First-principles data

AlBN2 (space group #115), biaxially strained by -2% in the (110) plane; HSE06@PBE; computed band gap Eg 4.27 eV